DFT results

| Compound | Symmetry | System | Theory | Remark | Smallest-magnitude principal value of the ¹⁴N hyperfine tensor [MHz] | Principal component of A(¹⁴N) with the second-largest magnitude [MHz] | A(¹⁴N) principal value (largest in magnitude) [MHz] | Core polarisation term of the ¹⁴N isotropic HFCC [MHz] |
|---|---|---|---|---|---|---|---|---|
| beta-Si3N4 | P63/m | interstitial O, charge -1, spin 1/2, about Cs symmetry, nucleus: N with 3 Si at 1.70 to 1.77 Å, 2.52 Å from the atom with the most spin, mean of 2 alike | hybrid DFT (HSE06) | this charge is never the stable one | -0.74 | -1.64 | -1.68 | -0.02 |